Computed values

interstitial H near the interface of SiO2 on Si(110) (0.0 Å into the Si from interface 2, bonded to 1 O at charge +1, bonded to 1 Si at charge -1) was studied in HSE06 (remark: one site in one model; a charge may be bound only by the small cell; this method missed its lab check), where its isotropic 29Si hyperfine splitting constant of the atom bearing the most spin density, in the 0 charge state equals -282.1 MHz.
Within HSE06, an O vacancy with added H near the interface of SiO2 on the polar faces of 4H-SiC (depth 0.9 Å from interface 1 into amorphous SiO2, 4H-SiC Si face (0001)) (remark: one site in one model; the passivant doesn't stay bonded at the defect; this method missed its lab check) is found to have an isotropic 29Si hyperfine splitting constant of the atom bearing the most spin density, in the +2 charge state of -441.9 MHz.
Within HSE06, a Si dangling bond with three Si back-bonds in the near-interface region of Si(001) covered by HfSiO4 (distance from interface 2 0.6 Å, within Si, underside (001) face adjoining HfSiO4) (remark: one site in one model; this method missed its lab check) is found to have an isotropic 29Si hyperfine splitting constant of the atom bearing the most spin density, in the 0 charge state of -302.1 MHz.